First-principles data

According to HSE06-D3(BJ)//r2SCAN+rVV10, the reaction Al* + 3 F* + 2 HCl(g) → Al vacancy + AlFCl2(g) + 2 HF(g) at a top Al atom (originally bonded to 3 F and 3 O) on fluorine-passivated α-Al2O3(0001) with 10.2 fluorine atoms per nm² (rebuilt surface structure, A_cell = 1.37 nm²) (remark: r2SCAN+rVV10 missed its lab check on which materials etch; the starting site has a lower form; the surface has many rebuilt forms, and lower ones may exist) has a net reaction energy per atom removed of 4.85 eV.
According to PBEsol on rescaled r2SCAN geometries (VASP), Sc substituting for In at an intrinsic stacking fault (ISF) on (111) in indium(III) phosphide [#216] (charge state 0, relative to its bulk site) (remark: not checked against measurements) has a site energy at 0.4 Å from the fault center toward the cation face (hexagonal stacking) of -0.059 eV and a site energy at 3.0 Å from the fault center toward the anion face (hexagonal stacking) of -0.043 eV.